Q: What does DFT (PBEsol) give for Mg3Zn3Se4Te2 (P3m1)?
A: The hole mass (harmonic mean over directions) is 0.288 m_e.

Q: What does r2SCAN meta-GGA give for K2AlH5 (P4/mmm)?
A: The hole mass (harmonic mean over directions) is 0.964 m_e.

Q: What does rev-vdW-DF2 give for In2Ga4TeS3Se2 (Cm)?
A: The hole mass (harmonic mean over directions) is 0.637 m_e.

Q: What does r2SCAN+rVV10 give for BaCaSn3O8 (Cm)?
A: The hole mass (harmonic mean over directions) is 2.561 m_e.